Simulation summary

crystal	symmetry	case	theory	remark	result
Cd3Hg5O8	P1	-	r²SCAN+D3(BJ)	-	formation enthalpy -0.73 eV/atom
K₂NaIrH₆	Fm3̄m	Cd atom occupying an Ir lattice site, 1 out of 4	MS2	-	total spin moment per cell 1 μB; maximum site-projected spin moment 0.079 μB
strontium peroxide (SrO₂)	Cmcm	Sc atom occupying a Sr lattice site, 1 out of 16	M05	-	calculated gap between the highest occupied and lowest unoccupied levels 3.622 eV; total spin moment per cell 1 μB; maximum site-projected spin moment 0.705 μB
Pd₆AuIn₈	R3̄	-	PET-OMat-S (machine-learned potential)	-	atomic volume 20.6 Å³/atom
K₂FeRuO₆	R3m	-	SCAN+rVV10	doubtful: it includes the strain energy of another functional's geometry	KRuO₃–KFeO₃ mixing energy (R3̄m endmembers as reference) -64.65 meV atom⁻¹
ordered W₀.₂₅Mo₀.₇₅S₀.₂₅Se₁.₇₅	Pm	Fe atom occupying a Mo lattice site (site 1 of 3), 1 out of 12	rVV10	-	substitution energy E_sub 2.27 eV
Ca₃IrAl₃Si₂	-	thin film exposing the (101̄0) face, approximately 12 Å thick, indexed in the unit cell of the ordered structure	PBEsol	-	workfunction 2.98 eV
lithium niobate-type magnesium titanate	-	H atom occupying an O lattice site, 1 out of 24	optB88-vdW	doubtful: it includes the strain energy of another functional's geometry	substitution energy E_sub 5.47 eV
(110) V₂Au₃ surface	P4/nmm	film 7.0 angstroms in thickness	PBEsol	not the ground state; doubtful	surface energy 1.49 J m⁻²
λ-manganese dioxide	-	neutral F at an interstitial site, in the oxygen-rich limit, using a cell of 24 atoms	r²SCAN+rVV10	not the ground state	formation enthalpy 1.87 eV
Al4As3Sb	Amm2	Sn substituting for Sb, 1 in 4	HSE06	doubtful: it includes the strain energy of another functional's geometry	substitution energy E_sub 1.57 eV
Mg₂VRh₅B₂	P4/mbm	Fe atom occupying a vanadium lattice site, 1 out of 4	r2SCAN	-	unit cell dimension a 9.363 Å; c 2.893 Å; doped-site bond distance d_avg, averaged over the 10 nearest neighbours 2.631 Å; ΔV/V (per-atom volumes) -0.202 %
Hf₆Sn₂Ge	P6̄2m	-	PET-OMAD-S (machine-learned potential)	-	formation enthalpy -0.51 eV/atom
(112̄0) Hf₂CBi surface	P6₃/mmc	film 5.1 angstroms in thickness	PBEsol	-	density of electronic states g(E) within roughly 0.2 eV on either side of the Fermi level 0.628 states/eV per atom
(112̄0) RbLiHgF₆ surface	P312	film 8.1 angstroms in thickness	HSE12s+SOC	-	valence band maximum below the vacuum level 9.01 eV
BaNiGa3	I4mm	(100) surface, 4.4 Å film	r2SCAN	-	calculated band gap 0.00 eV